DFT results

A nanosheet of ZnBi₂F₁₂ was studied in r²SCAN+D3(BJ), where its electron affinity (EA) equals 7.8 eV. A sheet of PoHgSe2 (C2/m) (4 layers) was studied in HSEsol, where its electron affinity (EA) equals 4.4 eV. The (112̄0) surface plane of ordered Mg₀.₂₅Cd₀.₇₅S₀.₂₅Te₀.₇₅ (R3m, no. 160) (film thickness 11.2 Å) was studied in PBEsol, where its electron affinity (EA) equals 4.0 eV. Within PBEsol, the (110) surface plane of SrPb₂F₆ (Immm, no. 71) (film thickness 10.1 Å) is found to have an electron affinity (EA) of 2.2 eV. Within HISS, the (010) surface plane of germanium disulfide (Fdd2, no. 43) (film thickness 15.0 Å) is found to have an electron affinity (EA) of 4.2 eV. The (100) surface plane of LuCuO₃ (Pnma, no. 62) (film thickness 9.1 Å) was studied in HSE06, where its electron affinity (EA) equals 5.2 eV. The (112̄0) surface plane of ordered Cd₀.₅Hg₀.₅Te (P3m1, no. 156) (film thickness 6.9 Å) was studied in PBEsol, where its electron affinity (EA) equals 3.9 eV. Within r2SCAN, the (010) surface of Ga3AlN4 (Cm) (4.7 Å film) is found to have an electron affinity (EA) of 3.9 eV. The (010) surface plane of K₂HOBr (P2₁/m, no. 11) (film thickness 6.3 Å) was studied in r2SCAN, where its electron affinity (EA) equals 1.1 eV. The (001) surface plane of ScPdP (Pnma, no. 62) (film thickness 3.7 Å) was studied in TASK, where its electron affinity (EA) equals 3.1 eV. The (112̄0) surface plane of ordered Cd₀.₈Zn₀.₂Se₀.₂Te₀.₈ (R3m, no. 160) (film thickness 8.9 Å) was studied in HSE06, where its electron affinity (EA) equals 3.7 eV. A nanosheet of Hf₃S₂Se₂Te₂ (C2, no. 5) (N = 2 layers) was studied in HSE12s, where its electron affinity (EA) equals 4.9 eV. Within HSEsol, a sheet of Mn2CoO6 (C2/m) (2 layers) (remark: not the ground state) is found to have an electron affinity (EA) of 6.9 eV. Within PBEsol, the (11-20) surface of KAsF6 (R-3m) (11.2 Å film) is found to have an electron affinity (EA) of 4.2 eV. Within N12, the (110) surface plane of Ca₂Hf₃O₈ (C2/m, no. 12) (film thickness 5.5 Å) is found to have an electron affinity (EA) of 2.2 eV. The (001) surface plane of PtGeTe (P2₁3, no. 198) (film thickness 15.6 Å) was studied in HSE06, where its electron affinity (EA) equals 4.8 eV. Within r2SCAN, the (112̄0) surface plane of KTlI₂ (R3̄m, no. 166) (film thickness 4.9 Å) is found to have an electron affinity (EA) of 1.7 eV. The (010) surface of In2AlAs3 (Imm2) (12.6 Å film) was studied in PBEsol, where its electron affinity (EA) equals 4.1 eV. The (010) surface plane of scotlandite (lead sulfite) (film thickness 5.3 Å) was studied in r2SCAN, where its electron affinity (EA) equals 2.6 eV. Within PBEsol, the (010) surface plane of ordered Mg₀.₅Cd₀.₅Te (Cm, no. 8) (film thickness 6.9 Å) is found to have an electron affinity (EA) of 3.6 eV. Within HSE06, the (101) surface of U2N2Te (I4/mmm) (7.3 Å film) (remark: doubtful) is found to have an electron affinity (EA) of 1.8 eV. The (100) surface plane of MgZn₂Se₃ (I4̄m2, no. 119) (film thickness 4.0 Å) was studied in PBEsol, where its electron affinity (EA) equals 3.4 eV. The (112̄0) surface plane of NaYSSe (R3m, no. 160) (film thickness 6.0 Å) was studied in r²SCAN+D3(BJ)-ATM, where its electron affinity (EA) equals 2.8 eV. The (100) surface plane of Rb₂KTcO₄ (I4̄, no. 82) (film thickness 9.5 Å) was studied in r2SCAN, where its electron affinity (EA) equals 2.6 eV.